DFT results

Within DFT (PBEsol), Hf at a Σ = 5 (001) twist boundary in bcc Mo (one solute atom per 0.99 nm²) (remark: the same calculation in r2SCAN missed its lab check) is found to have a segregation energy at the most stable site, relative to a substitutional site in bulk Mo (negative = favorable segregation) of -0.39 eV.